Within PBEsol at r2SCAN's lattice, a S-on-O substitution (S(O)) in β-gallium oxide (Cs-symmetric center with net charge 0 at a 3-coordinated oxygen position) is found to have a length of the shortest S–Ga bond at the defect center of 2.185 Å.